{"compound": "(101)-oriented alpha-cristobalite SiO2 with 4.9 Q3 Si-OH surface sites per nm²", "system": "band of the Si-O stretch of O bonded to Hf and Si (one mode per cell) at the reacting site before the step O-Hf(C5H5)(OH)2* + H2O → O-Hf(OH)3* + CpH (earlier: HfCp(NMe2)3 binds at O-H and loses NMe2 as HNMe2, then H2O replaces the grafted group's NMe2 with OH, releasing HNMe2 (twice)), A_cell = 1.6 nm²", "method": "DFT (PBEsol)", "remark": "not checked against measurements", "absolute IR intensity A per cell (E-field perpendicular to the surface) [km/mol]": 310}